Compound; System; Method; Remark; Result
transition state for diffusion of O into the Si/Ti-terminated C54-TiSi2(131) surface; axes a < b < c, the most weakly bound atom of an adsorbed layer of 9.5 O atoms/nm² (7 per cell), with the others left on the surface, between its most stable site up to 2.15 Å deep and that 2.15 to 4.3 Å deep; rev-vdW-DF2; -; "lower transverse-mode frequency of oxygen in the rigid-lattice approximation 370 1/cm; higher of the two O vibrational frequencies perpendicular to the path (host atoms fixed) 685 1/cm"
atomic O on the Mo/Si-terminated tetragonal MoSi2(110) surface; most favorable site of the most weakly adsorbed atom at a surface coverage of 5.6 O atoms per nm² (3 per supercell), the rest left on the surface; rev-vdW-DF2; -; "O vibrational frequency (lowest of three modes, frozen lattice) 401 1/cm; intermediate frequency among the three frozen-host vibrational modes of the oxygen atom 451 1/cm; vibrational wavenumber of O in the frozen host (highest of its three modes) 560 1/cm"
additional O atom in a-W50Si20N30; one cell, ground-state site, nearby W at 2.04, 2.05, 2.07 and 2.18 Å; r²SCAN; a learned potential made the glass; "O vibrational frequency (frozen host, lowest of three modes) 493 1/cm; partial-Hessian vibrational frequency (only the O atom displaced, middle of three modes) 557 1/cm; vibrational frequency ν_max of O (highest of 3 modes, fixed host) 588 1/cm"